At the G₀W₀@r²SCAN, before the exciton level, Sr2PdO3 in Immm shows a calculated G₀W₀ quasiparticle gap (excitonic effects neglected) of 2.16 eV. At the G₀W₀@r²SCAN, before the exciton level, H₆Mg₇O₁₄Si₂ phase A shows a calculated G₀W₀ quasiparticle gap (excitonic effects neglected) of 8.37 eV.